formula	symmetry	method	largest atomic moment [μB]	magnetisation [T]	size of the spin polarisation at Fermi level [%]	lead of parallel spins over the best other order [meV per magnetic atom]
LuCu3Fe4O12	Im-3, #204	PBE	2.34	0.63	39	33